## CrCa2O3I (space group #129)
r2SCAN+rVV10 results
remark: without LO-TO splitting
highest phonon wavenumber at q = 0 (without LO–TO splitting): 729 cm^-1

## RuRbF6 (space group #166)
PBEsol results
C44: 4.92 GPa
largest atomic spin magnetic moment: 2.085 Bohr magnetons
vL (polycrystal): 2.667 km s⁻¹

## NbFeSr2O6 (space group #12), -1.2% uniaxial deformation along [010]
HISS results
remark: not the ground state
net magnetization: 0.50 Bohr magnetons per atom

## Mo4Cr2Nb3 (space group #164), cell parameters taken from Nb3W2Mo4
r2SCAN results
K0: 180 GPa

## chalcopyrite AlLiTe2
rSCAN results
volume per atom: 30.2 Å^3/atom

## NbTiSb (space group #62)
MS0 results
volume per atom: 19.0 Å^3/atom

## Te2PtS6 (space group #12), -0.75% uniaxial deformation along [010]
HSE06+D3 results
cell length a: 11.97 Å
unit-cell edge length b: 3.555 Å
cell parameter along the c axis: 11.22 Å
calculated density: 4.871 g/cc
average nearest-neighbor distance: 2.426 Å
shortest Pt–neighbor distance in the first coordination shell: 2.350 Å

## CuCN (space group #183)
SCAN+rVV10 results
theoretical VBM–CBM gap: 0.98 eV

## BiAsS4 (space group I-4)
PBEsol results
remark: doubtful
mean clamped-ion dielectric constant: 13.02
n∞ (orientational average): 3.608

## GaNi5P (space group #123), cell parameters taken from Pd5GaP
MACE-MPA-0 (machine-learned potential) results
shear modulus (VRH average): 21.28 GPa
E_VRH: 46.66 GPa
C11: 64.49 GPa
C12: 17.75 GPa
C13: 5.99 GPa
C33: 18.96 GPa

## Hf3Nb (space group Cmcm)
LDA results
remark: doubtful
N(E) within ~0.2 eV of EF: 1.022 states/eV per atom

## Ni3Co3W2 (space group #155), biaxial ε∥ = +0.75%, (0001) plane
r2SCAN results
cell length a: 6.750 Å
cell parameter along the c axis: 7.135 Å
calculated density: 12.75 g/cc
average nearest-neighbor distance: 2.357 Å
shortest Co–neighbor distance in the first coordination shell: 2.305 Å
maximum distance from Co to its first-shell neighbors: 2.546 Å